Simulation summary

With ωB97M-V//r²SCAN+rVV10 with a CCSD(T) cluster correction, we obtain for the reaction ethanedithiol → C2H5S2* + H* (by S-H scission, opening one of the surface's Si-O bonds; ethanedithiol = 1,2-ethanedithiol) on methyl-functionalized amorphous SiO2 (model of SiOCH) with 2.8 Si-CH3/nm² and 1.4 OH/nm² (1.45 nm² supercell) (remark: r2SCAN+rVV10 missed its lab check on barriers; one patch of a glass that a learned potential made; the slab may have a lower form) a ΔE‡ relative to the separated reactants of 0.87 eV.
Calculations on the reaction N-H* + Mo(MeCp)(CO)2(NO) → N-Mo(CO)2(NO)* + MeCpH (Mo(MeCp)(CO)2(NO) = dicarbonyl(methylcyclopentadienyl)(nitrosyl)molybdenum) at a full inhibitor layer of acetylacetone (enol) (bound by Hacac + NH2* → C5H7O2* + NH3; 3.4 per nm²), less one molecule per cell, on a-Si3N4 with 4.3 NH2/nm² and 4.3 NH/nm² (1.16 nm² supercell) with ωB97M-V//r²SCAN+rVV10 (remark: not checked against measurements; an unconfirmed saddle; its edge-sharing tetrahedra may be unusually reactive; one patch of a glass that a learned potential made; the slab has a lower form) yield a ΔE‡ relative to the separated reactants of 1.93 eV, a barrier height measured from the adsorbed state of 2.87 eV and a ΔETS = ETS(with inhibitor) − ETS(without inhibitor), best site on each surface of 1.07 eV.
Calculations on the reaction Hf(NMe2)4 → Hf(NMe2)3* + NMe2* (Hf(NMe2)4 = tetrakis(dimethylamido)hafnium) at a full inhibitor layer of 1,2,4-triazole (bound by triazole → C2H3N3*; 3.8 per nm²) on bare Ru(0001) (1.57 nm² cell) with r²SCAN+rVV10 (remark: not checked against measurements; an unconfirmed saddle; the inhibitors move aside, over an unknown barrier) yield a ΔE‡ relative to the separated reactants of 0.11 eV, a barrier height measured from the adsorbed state of 1.05 eV and a ΔETS = ETS(with inhibitor) − ETS(without inhibitor), best site on each surface of 3.30 eV.
Calculations on the reaction [CH3O3S]* + Mo(CO)6 → [CH3O3S]Mo(CO)5* + CO at a full inhibitor layer of methanesulfonic acid (bound by MeSO3H → CH3SO3* + ½ H2; 6.1 per nm²) on W (110), bare (1.48 nm² supercell) with rev-vdW-DF2//r²SCAN+rVV10 (remark: not checked against measurements) yield a ΔE‡ relative to the separated reactants of 1.02 eV, a barrier height measured from the adsorbed state of 1.31 eV, an energy of the adsorbed products relative to the separated reactants of 0.61 eV and a reaction energy between isolated reactants and isolated products of 0.76 eV.